DFT results

Within r²SCAN, Sn<sub>8</sub>Se<sub>3</sub>S<sub>5</sub> (space group Cm) (remark: doubtful: it includes the strain energy of another functional's geometry) is found to have an alloy formation enthalpy from the Pnma parent compounds SnS and SnSe of 4.393 meV per atom.